Calculated properties

PBE+D3(BJ) predicts that Al₂SeS (P6̄m2, #187) (ordered P6̄m2 structure with 0% unlike-atom pairs) has an energy per atom referenced to the P6̄m2-ordered phase with 33% unlike pairs of -0.225 meV atom⁻¹.
PBE+D3(BJ) predicts that Ga2SeS (P3m1) (P3m1 order with 33% unlike pairs) has an energy per atom referenced to the P6̄m2-ordered phase with 33% unlike pairs of 0.078 meV atom⁻¹.